DFT results

hybrid DFT (HSE06) run on monoclinic Ga2O3, pair made of substitutional lithium on the gallium site and interstitial hydrogen, charge +1, spin 1, on the Ga site with 4 O at a mean 1.84 Å, about Cs symmetry, nucleus: Ga with 4 O at 1.82 to 1.89 Å, 1.89 Å from the atom with the most spin, mean of 2 alike (remark: the isotropic part lacks core polarization) finished: isotropic ⁶⁹Ga hyperfine coupling a = -38.3 MHz, axial ⁶⁹Ga hyperfine coupling b (A∥ = a + 2b) = 0.61 MHz
PBEsol on HSE06 geometries run on alpha-GaN, substitutional tantalum on the gallium site, charge +1, spin 1/2, about Cs symmetry, nucleus: Ga with 4 N at 1.92 to 1.96 Å, 3.27 Å from the atom with the most spin, mean of 2 alike (remark: the isotropic part lacks core polarization) finished: isotropic ⁶⁹Ga hyperfine coupling a = 193 MHz, axial ⁶⁹Ga hyperfine coupling b (A∥ = a + 2b) = 4.44 MHz